First-principles data

| Formula | Space group | Case | Theory | Result |
|---|---|---|---|---|
| Sn2GeSiO8 | P2/m | +2.25% biaxial strain in the (001) plane | rigid-ion Morse (force field) | cell volume per atom 10.6 Å³ per atom |
| Cs2YAgF6 | Fm-3m | +4.5% equibiaxial strain in (110), other strain components zero | DFT-PBE | computed band gap Eg 3.35 eV |
| MoNb7N8 | Pmmm | - | DFT-PBEsol | density of electronic states g(E) within roughly 0.4 eV on either side of the Fermi level 0.518 states/eV per atom |
| MgSiSb2 | Pna2_1 | - | DFT-PBEsol | cell volume per atom 30.1 Å³ per atom |